[MACE-MPA-0 (machine-learned potential)] Cu2Th [P6/mmm]: second-order elastic constant C44 = 31.30 GPa, Hill-averaged Poisson ratio = 0.359, longitudinal sound velocity vl (polycrystalline) = 3.771 km s⁻¹, vt (polycrystal) = 1.770 km s⁻¹, Debye temperature from elastic wave velocities = 219.6 K
[PET-OMAD-S (machine-learned potential)] TaSiC2 [P3m1]: second-order elastic constant C44 = 46.48 GPa
[MACE-MPA-0 (machine-learned potential)] HgMn5Te6 [P3m1]: second-order elastic constant C44 = 10.95 GPa
[PET-OMAD-S (machine-learned potential)] SnAg2MgS4 [I-4]: second-order elastic constant C44 = 22.84 GPa